cubic AlOs₄Si₃ (#229), (321) face by DFT (PBEsol) → surface energy σ 2.6 J m⁻²
YWN3 (C2/c), (110) surface by r2SCAN meta-GGA (remark: perhaps lowered by a distortion) → surface energy σ 1.4 J m⁻²
orthorhombic BaMnO₃ (#62), (001) face by r2SCAN meta-GGA → surface energy σ 0.7 J m⁻²
trigonal AsSSb₃Se₅ (#156), (112̄0) face by r2SCAN+rVV10 → surface energy σ 0.4 J m⁻²
orthorhombic AlNb₆Ta (#25), (210) face by r2SCAN meta-GGA → surface energy σ 2.4 J m⁻²
AgWO3 (Pm-3m), (310) surface by r2SCAN meta-GGA → surface energy σ 0.8 J m⁻²
rhombohedral BrCsK₈ (#160), (011̄5) face by r2SCAN+rVV10 → surface energy σ 0.2 J m⁻²
K3Nb3O6(BO3)2 (P31m), (10-10) surface by r2SCAN meta-GGA → surface energy σ 1.0 J m⁻²
tetragonal Al₃Cs₃O₁₆SiTi₄ (#111), (101) face by r2SCAN meta-GGA → surface energy σ 1.1 J m⁻²
LiInP (P-3m1), (01-13) surface by r2SCAN meta-GGA → surface energy σ 0.6 J m⁻²
triclinic CoH₆Ni₃ (#1), (100) face by r2SCAN meta-GGA → surface energy σ 0.6 J m⁻²
hexagonal AlInS₃ (#169), (101̄1) face by r2SCAN meta-GGA → surface energy σ 0.5 J m⁻²
WC-type NNb, (101̄1) face by r2SCAN meta-GGA → surface energy σ 3.0 J m⁻²
In4Se (I4/m), (100) surface by r2SCAN+rVV10 (remark: perhaps lowered by a distortion) → surface energy σ 0.3 J m⁻²
Li2Zn3GeP4 (P-42m), (101) surface by r2SCAN meta-GGA → surface energy σ 0.8 J m⁻²
tetragonal GeHf₂O₆ (#136), (110) face by r2SCAN meta-GGA → surface energy σ 1.1 J m⁻²
rhombohedral B₁₂Mo₂Nb₃ (#166), (0001) face by r2SCAN meta-GGA → surface energy σ 2.9 J m⁻²
orthorhombic BiLaSn (#63), (151) face by r2SCAN meta-GGA → surface energy σ 0.8 J m⁻²
BPH4 (Pmn21), (031) surface by r2SCAN+rVV10 → surface energy σ 0.1 J m⁻²
rhombohedral C₃CsN₃Ru (#160), (101̄1) face by r2SCAN+rVV10 → surface energy σ 0.6 J m⁻²
ZrOsSb (F-43m), (110) surface by r2SCAN meta-GGA → surface energy σ 1.5 J m⁻²
rhombohedral BeSSi₂ (#160), (011̄8) face by r2SCAN meta-GGA (remark: may be polar) → surface energy σ 1.0 J m⁻²
orthorhombic As₂Sr₂Zn (#72), (100) face by r2SCAN+rVV10 → surface energy σ 0.7 J m⁻²
monoclinic Cs₂OTe₂ (#9), (010) face by r2SCAN+rVV10 → surface energy σ 0.2 J m⁻²